MoSi2, step along [1-10] on the (110) surface, C11b structure, unreconstructed, one layer high, from the vicinal (3 3 -2) surface with terraces 11.7 Å wide, third lowest-energy edge termination in PBEsol at midway chemical potentials, whose least coordinated atom is Mo with 5 neighbours, with 1 fewer Si atom per period than the crystal and its terraces would have, mean over the Mo atoms with 8 neighbours within 3.13 Å by PBEsol => outward displacement from the bulk site (normal to the vicinal surface) -0.10 Å, mean change in its bond lengths from the bulk -0.9 %, centre of its occupied d states (relative to the Fermi level) -2.34 eV
fluorinated HfO2(-111) (monoclinic, rearranged, with F) + 4.6 adsorbed HF per nm², removal of one surface atom as H2O(g), cell area 1.31 nm² by rev-vdW-DF2//r2SCAN+rVV10 (remark: not checked against measurements; a rebuilt layer, which a real surface needn't reach; an upper bound) => removal energy (at the easiest site found, with any ligands taken from the surface) 1.10 eV
surface-fluorinated α-Al2O3(0001), 10.2 F nm⁻², reaction Al* + 3 F* + H2O(g) → Al vacancy + AlF2(OH)(g) + HF(g) at a top Al atom (originally bonded to 3 F and 3 O), rebuilt surface geometry, in-plane cell area 1.37 nm² by r2SCAN+rVV10 (remark: this method missed its lab check on which materials etch; the surface has many rebuilt forms, and lower ones may exist) => overall reaction energy per atom removed 5.25 eV
non-crystalline In–Ga–Zn oxide with [In]:[Ga]:[Zn] = 1:4:1, Ga atom (bonded to 4 O; 2.98 Å from the defect) at an O vacancy holding one H (charge -1; as H on metal; the missing O was bonded to 2 Ga and 1 Zn; nearest metals Ga at 1.3 Å, Ga at 1.7 Å, Zn at 2.1 Å, Ga at 3.0 Å and Ga at 3.5 Å) by HSE06 on r2SCAN geometries (remark: such values missed their lab check; a learned potential made the glass; metals trap two of the electrons, and in HSE06 such forms are almost never as stable as charge +1) => quadrupole coupling C_Q of ⁷¹Ga -18.0 MHz
2×1-reconstructed clean Si(001), reaction SiH2Cl2(g) → SiHCl2* + H* (dissociative adsorption; SiHCl2 goes to the Sb atom and H to the Si atom) at the two atoms of one dimer (bare Si and bare Sb), surface supercell of 2.36 nm² by r2SCAN+rVV10 (remark: a bare dimer is flat rather than buckled in some state; the saddle covers only part of the step) => Si-Sb distance at the transition state (a bond that the reaction forms) 4.81 Å, H-Si distance at the transition state (a bond that the reaction forms) 2.23 Å, Si-H distance at the transition state (a bond that the reaction breaks) 1.53 Å, lower bound on the transition state's imaginary frequency 250 cm-1
C (space group Fd-3m), Mg on C's site next to a vacancy of C, charge +1, spin 3/2, about C2h symmetry, nucleus: C with 4 C at 1.53 to 1.56 Å, 4.46 Å from the atom with the most spin, mean of 4 alike by r2SCAN on HSE06 geometries (remark: a state with opposed spins is lower; the ground state is unsure) => net spin on the atom (in its Voronoi cell) 0.019 electrons
CF3C(O)2CHC(CF3)O* → CF3C(O)2CC(CF3)O* + H* on Ir(100) by rev-vdW-DF2 (remark: not checked against measurements) => reaction energy (each species adsorbed separately) -0.19 eV
amorphous In-Zn oxide (In:Zn = 2:1), O atom (bonded to 4 In at 2.07 to 2.25 Å), defect-free, quenched sample 4 by LAK on r2SCAN geometries (remark: such values missed their lab check; a learned potential made the glass) => quadrupole coupling C_Q of ¹⁷O 0.51 MHz
the reaction Ni(CH2CHCH2)2* + H* → Ni(CH2CHCH2)* + CH3CHCH2* on Al-terminated Ni2Al3(10-11) by optB88-vdW//rev-vdW-DF2 (remark: this method puts whole depositions too far uphill) => reaction energy (each species adsorbed separately) -0.74 eV
transition state of the gas-phase reaction Ru(cymene) + Si(OH)3(Si(OH)3) → Ru(Si(OH)3)2(cymene), singlet path; second reactant: a molecular model of an oxygen vacancy, which is an Si-Si bond; surface modeled: silica; cymene: p-cymene by ωB97X-D3(BJ) => magnitude of the imaginary frequency 207 cm-1, Ru-O distance (additional bond between the two reactants) 2.29 Å, Ru-O Mayer bond order (additional bond between the two reactants) 0.22, total Hirshfeld charge on the first reactant's atoms 0.25 e
surface step AlH3Cl* + RuCl3* → RuHCl3* + AlH2Cl* on the Al/Ru-terminated (110) face of RuAl by r2SCAN+rVV10//rev-vdW-DF2 (remark: the same calculation in rev-vdW-DF2 missed its lab check; the path may rise further; only an estimate, as no saddle converged; the slab's lower magnetic state isn't used) => activation barrier from the separately adsorbed reactants 0.26 eV
silicon-I, Sn at a substitutional site complexed with Se at a substitutional site (Sn_Si–Se_Si), total spin moment of 0 μB in the +2 charge state and 1 μB in the +1 charge state by HISS (remark: such values missed their lab check) => vertical emission energy if radiative (electron capture at charge +2) 0.52 eV, vertical photoionization energy (electron release from charge +1) 0.59 eV, vertical emission energy if radiative (hole capture at charge +1) 0.82 eV, vertical photoionization energy (hole release from charge +2) 0.90 eV
(110)-oriented rutile SnO2 with a bare surface, reaction Sn* + iPrOH(g) → Sn(OiPr)* + H* (on O) at a top Sn atom (originally bonded to 5 O), cell area 1.29 nm² by ωB97M-V//r2SCAN+rVV10 (remark: not checked against measurements; a state may be metastable; sensitive to the slab's thickness) => reaction energy of the ligand's uptake -2.27 eV
amorphous indium-gallium oxide (3:1 In:Ga), O atom (bonded to 1 In and 2 Ga; 3.77 Å from the defect) at interstitial H (charge -1; as a hydroxyl; nearest metals Ga at 2.3 Å, In at 2.6 Å, In at 2.8 Å, Ga at 3.0 Å and In at 3.3 Å) by HSE06 on r2SCAN geometries (remark: such values missed their lab check; a learned potential made the glass; the structure isn't a minimum in HSE06; it may ionize in a larger cell; metals trap two of the electrons, and in HSE06 such forms are almost never as stable as charge +1; includes a lasting rearrangement of the glass) => quadrupole coupling C_Q of ¹⁷O 4.15 MHz
bare monoclinic ZrO2(-111), Cl atom (bonded to Ta, and to Zr of the surface; one of 2 alike) of intact adsorbed TaCl5, coverage 0.75 per nm² by r2SCAN+rVV10 => bond length Cl-Ta 2.48 Å, bond length Cl-Zr (to the surface) 2.72 Å, height above the adsorbate-free surface's top heavy atom 1.5 Å
amorphous Ga-Zn oxide (Ga:Zn = 2:1), O atom (bonded to 2 Ga and 2 Zn at 1.87 to 2.17 Å), defect-free, quenched sample 5 by r2SCAN with semicore states (remark: such values missed their lab check; a learned potential made the glass) => quadrupole coupling C_Q of ¹⁷O -4.46 MHz
GeSe with an amorphous structure, reaction Ge-Se + H2O → Ge-OH + H-Se of one molecule with one Ge-Se bond, a single 2.4 Å bond, picked for its low product energy, between the attacked Ge (bound to 4 Se) and the leaving Se (bound to 2 Ge, bond angle 94°) by PBE0-D3(BJ) on r2SCAN+rVV10 geometries (remark: barely checked against measurements; a learned potential made the glass; probably about 0.2 eV too low, to judge by coupled cluster on molecules; a higher saddle may lie on the way) => transition-state energy (relative to the free gas and the empty glass) 0.89 eV, activation barrier (from the molecule's lowest state beside the bond) 0.98 eV
amorphous indium-zinc oxide (1:2 In:Zn), O atom (bonded to 2 In and 2 Zn; 3.08 Å from the defect) at interstitial H (charge -1; as H on metal; nearest metals Zn at 1.6 Å, Zn at 1.7 Å, In at 2.8 Å, Zn at 2.8 Å and Zn at 3.3 Å) by HSE06 on r2SCAN geometries (remark: such values missed their lab check; a learned potential made the glass; usually not the lowest form at this charge) => quadrupole coupling C_Q of ¹⁷O 3.00 MHz
4H-SiC (P63mc) at a substitutional Be doping level of 7.6×10²⁰/cm³ (1.56% of Si lattice sites), uncharged dopants in a regular array, each on a hexagonal site next to 4 carbon atoms, r2SCAN lattice as before doping, 3m symmetry at the dopant, SOC ignored by LAK on r2SCAN geometries (remark: not checked against measurements; another form is close in energy, and other methods may prefer it; its carriers are neither clearly free nor bound) => shift of the conduction band edge on doping (aligned at the host's cores) 0.073 eV, spectral weight kept by the conduction band edge 99 %, share of the conduction band edge on Be 0.1 %, spin splitting of the conduction band edge (minority minus majority) 0.004 eV
F interstitial transport along the (131) twin in C54-structured TiSi2, axis convention a < b < c (shortest to longest) by RPBE (remark: not checked against measurements; some host atoms leave their sites in the lowest form) => segregation energy from the same defect in bulk TiSi2 (negative if bound) -0.97 eV
wurtzite ZnO alloyed with Cd at 8.33% of the cation sites, (0001) epitaxial film, +1% biaxial strain, alloy modeled by one Zn44Cd4O48 SQS, polarization reversal of 48 formula units along the lowest path found without constraints by r2SCAN+rVV10 (remark: not checked against measurements) => switching barrier 60.0 meV per formula unit
NiAl (nickel monoaluminide) (space group No. 221), random substitution of aluminum by gallium, 12% of Al sites, equivalent to 6.1 per 100 total lattice sites by PBEsol => density 6.43 g/cm³, volume change from the perfect crystal with as many sites (uncertain by 0.5 points or more) 0.6 %
hexagonal lanthana, Al substituting for La (Al_La) by DD-RSH-CAM (remark: r2SCAN misplaces the host's 4f levels; the carriers may be the host's own; a charge may not be stable; the host's gap may be too wide) => transition level above valence band (+3/+2) 1.49 eV, transition level below conduction band (+3/+2) 4.74 eV, transition level above valence band (+2/0) 1.85 eV, transition level below conduction band (+2/0) 4.39 eV
oxygen interstitial defect in a-Ga-Zn-O, Ga/Zn = 1/5, mean value over the sites by HSE06 + transition-state theory with r2SCAN prefactors (remark: a learned potential made the glass; not checked against measurements; it may sooner change its charge at most sites; a lower hop is often missed) => log10 of the lowest-barrier hop's rate per second (charge 0, the O-O bond passes to another pair of O, at 100 °C) -6.8, log10 of the lowest-barrier hop's rate per second (charge 0, the O-O bond passes to another pair of O, at 250 °C) -1.1, log10 of the lowest-barrier hop's rate per second (charge 0, the O-O bond passes to another pair of O, at 400 °C) 2.1
4H-SiC (space group P63mc), B on Si's site next to Be on Si's site, 4H polytype, charge 0, spin 1/2, on the hexagonal site of Si and the hexagonal site of Si, about C1 symmetry, nucleus: Si with 4 C at 1.87 to 1.90 Å, 1.87 Å from the atom with the most spin by PBEsol on HSE06 geometries (remark: the cell is far too small for this state) => net spin on the atom (in its Voronoi cell) 0.002 electrons
aqueous cleavage of the Si-O bond of Si(OH)-O at a corner of the cube Si8O12, whose other corners bear H (a cluster model of SiO2) by HF with H3O⁺, explicit solvation by 3 extra waters, 1 molar etchant in preassociated form, associative channel by ωB97M-V/SMD//B3LYP-D4 (remark: this method missed its lab check) => Gibbs energy barrier at 25 °C (largest rise from the reactants or any minimum reached first) 71.5 kJ/mol, log10 of the Eyring rate per bond in s⁻¹ (25 °C, 1 mol/L of preassociated etchant) 0.3
amorphous In-Ga-Zn oxide (In:Ga:Zn = 3:2:1), O atom (bonded to 1 In and 2 Ga; 2.58 Å from the defect) at an O vacancy (charge +2; the missing O was bonded to 3 In and 1 Ga; nearest metals In at 2.3 Å, In at 2.4 Å, Ga at 2.4 Å, In at 2.5 Å and Ga at 3.7 Å) by r2SCAN (remark: not checked against measurements; a learned potential made the glass; without the cell's charged background, about 0.2 eV higher per unit of positive charge; with the core hole its sign may differ) => initial-state O 1s binding-energy shift (relative to its element's mean in the defect-free film) -0.30 eV, initial-state O 1s binding-energy shift (relative to the same atom without the defect) -0.26 eV
HBr-covered Cu2O(111) (7.3 HBr/nm², initially bare), reaction HBr(g) → HBr(surface, split or whole), cell area 1.24 nm² by r2SCAN+rVV10 (remark: not checked against measurements; a rebuilt layer, which a real surface needn't reach) => mean reaction energy (from zero up to this coverage) -1.74 eV, mean reaction energy (from 4.8 per nm² up to this coverage) -1.20 eV
a single Mg adatom on bare InAs(110) by r2SCAN+rVV10 (remark: this method missed its lab check on metal adatoms; the adatom is metastable, as it's lower once it enters or rearranges the surface) => adsorption energy from the free atom (negative if bound) -1.674 eV
dissociation of adsorbed HfH(NH) into adsorbed Hf(NH) and H on the Hf/N-terminated HfN(100) surface by harmonic transition-state theory on r2SCAN+rVV10//rev-vdW-DF2 (remark: the same calculation in rev-vdW-DF2 missed its lab check on barriers) => log10 of the forward rate constant in s⁻¹ (200 °C) 2.0, log10 of the forward rate constant in s⁻¹ (300 °C) 4.0, log10 of the forward rate constant in s⁻¹ (400 °C) 5.4, log10 of the backward rate constant in s⁻¹ (300 °C, per site at unit coverages) 10.2
cubic gallium(III) arsenide, Rh interstitial (Rh_i), total spin moment of 1 μB in the 0 charge state and 0 μB in the -1 charge state by DD-r2SCAN (remark: other motions may carry the capture; one vibration describes it poorly; such barriers missed their lab check, and real ones can be far lower) => Marcus capture barrier (hole capture at charge -1) 0.20 eV
a-Ga2O3:Cl_i by HSE06 (relaxed in HSE06) (remark: a learned potential made the glass; not checked against measurements; a lower hop is often missed; one hop doesn't show how mobile it is) => standard deviation over sites of the lowest single-hop barrier (charge -1, Cl moves to another place) 0.61 eV